Compound  Space group  Case  Functional  Remark  Solution energy (against bulk Cr) [eV]
hexagonal Hf  P6₃/mmc  substitutional Cr  r²SCAN  not checked against measurements  0.82